Calculated properties

formula & space group & system & method & remark & result \\
\hline
tetragonal tantalum & P4$_{2}$/mnm & Mn diffusing interstitially & RPBE on r²SCAN geometries & not checked against measurements & solution energy at the highest saddle point, relative to bulk Mn 2.94 eV \\
tetragonal molybdenum disilicide & I4/mmm & Pd diffusing interstitially & r2SCAN & not checked against measurements; may not be converged with the cell's size & solution energy at the highest saddle point, relative to bulk Pd 7.13 eV \\
hexagonal titanium diboride & P6/mmm & Mn diffusing interstitially & RPBE on r²SCAN geometries & not checked against measurements; may not be converged with the cell's size & solution energy at the highest saddle point, relative to bulk Mn 8.55 eV \\
TaN & P-62m & Ag migration by the interstitial mechanism & PBEsol on r²SCAN geometries & not checked against measurements; may not be converged with the cell's size & solution energy at the highest saddle point, relative to bulk Ag 12.79 eV \\
hexagonal zirconium diboride & P6/mmm & Na diffusing interstitially & optB86b-vdW on r²SCAN geometries & not checked against measurements; may not be converged with the cell's size & solution energy at the highest saddle point, relative to bulk Na 12.13 eV \\
hexagonal hafnium & P6$_{3}$/mmc & Be diffusing interstitially & RPBE on r²SCAN geometries & not checked against measurements & solution energy at the highest saddle point, relative to bulk Be 2.59 eV \\